DFT results

r2SCAN run on Ca3Pd2Au9 in #71 finished: field gradient Vzz (Pd) = -3.26 ×10²¹ V/m², field gradient's asymmetry (Pd) = 0.77, quadrupole coupling size (Pd) = 52.0 MHz, highest NQR line (Pd) = 14.3 MHz
r2SCAN+rVV10 run on Rb4Np3S10 in #139 finished: states at the Fermi level per eV per atom of its element (Np 6d) = 0.036, states at the Fermi level per eV per atom of its element (Np 5f) = 1.06, states at the Fermi level per eV per atom of its element (S 3p) = 0.31
r2SCAN run on La2Au6Zn in #164 finished: resistivity times mean free path along worst axis = 16.0 ×10⁻¹⁶ Ω m²
r2SCAN+rVV10 run on SrPb2Br6 in C2/m finished: electrons per atom (filled shells, Pb 6s) = 2.0, band centre from the valence band top (filled shells, Pb 6s) = -6.15 eV, electrons per atom (filled shells, Pb 6p) = 1.4, electrons per atom (filled shells, Br 4p) = 5.5, band centre from the valence band top (filled shells, Br 4p) = -1.38 eV
r2SCAN run on Ni9InSb2 in #123 finished: mean Bader charge (Ni) = -0.14 e, mean Bader charge (In) = 0.54 e, mean Bader charge (Sb) = 0.35 e
r2SCAN+U run on Na4CoO3 in Cc finished: electrons per atom (filled shells, Co 3d) = 7.2, band centre from the valence band top (filled shells, Co 3d) = -2.96 eV, electrons per atom (filled shells, O 2p) = 5.3, band centre from the valence band top (filled shells, O 2p) = -2.03 eV
r2SCAN run on NH4PdCl3 in P-4m2 finished: volume = 13.5 Å³/atom
r2SCAN run on La4RhGa3 in #25 finished: log moment slope with log volume = 1.34, hydrostatic bulk modulus = 56.3 GPa
r2SCAN run on Ba2RuIr3O12 in #8, 99Ru nuclear gamma resonance (NGR) spectrum finished: isomer shift against Ru metal (Ru) = 0.09 mm/s, quadrupole coupling (Ru) = 0.18 mm/s, field gradient Vzz (Ru) = 2.32 ×10²¹ V/m², field gradient's asymmetry (Ru) = 0.05
r2SCAN run on BaSc4Al5 in #123 finished: absorption of a small sphere in water (400 to 700 nm) = 16 μm²/μm³, absorption of a small sphere in water (700 to 1350 nm) = 4.1 μm²/μm³
r2SCAN+rVV10 run on rock-salt TlCl in Fm-3m finished: bulk modulus = 25 GPa [observed: TlCl (cubic, Pm-3m): bulk modulus 23.56 GPa]
r2SCAN+rVV10 run on Ag2SnTe3 in Fdd2 finished: mean Bader basin volume (Ag) = 25.3 Å³, mean Bader basin volume (Sn) = 26.8 Å³, mean Bader basin volume (Te) = 39.9 Å³
r2SCAN run on Pd5Zn in #12 finished: mean Bader basin volume (Pd) = 15.3 Å³, mean Bader basin volume (Zn) = 11.1 Å³
r2SCAN + SOC run on Ba8P4OF2 in #139 finished: valence spin splitting = 0.00 meV, valence spin splitting coefficient α = 0.00 eV Å, conduction spin splitting = 0.00 meV, conduction spin splitting coefficient α = 0.00 eV Å
HSE06 run on BaMg2P2 in I4/mmm finished: computed least direct gap = 1.94 eV, computed band gap with spin-orbit coupling = 1.31 eV
r2SCAN+U run on Ca2Co3O8 in P-1 finished: bulk modulus = 148 GPa